Simulation summary

r²SCAN predicts that an O atom (bonded to 2 In and 1 Ga at 1.85 to 2.13 Å) in amorphous InGaZnO4 (defect-free, quenched sample 7) (remark: such values missed their lab check; a learned potential made the glass) has a ¹⁷O C_Q of 5.21 MHz and an electric field gradient asymmetry parameter of 0.30. r2SCAN+rVV10 gives the etch step (*O)3Si(OH) + HF(g) → (*O)2SiF(OH) + *OH (HF breaking the Si-O back bond, with a neighbouring group of the surface as the proton's relay) on amorphous SiO2 with 1.4 free OH per nm² (at the Si that starts bonded to O at 1.62, O at 1.63, O at 1.65 and O at 1.66 Å, whose 1.63 Å bond breaks, 1.45 nm² cell) (remark: one patch of a glass that a learned potential made; one site of one small amorphous model; the surface is metastable, as it has a lower form) a zero-point contribution to the adsorption energy of the reactant of 0.09 eV.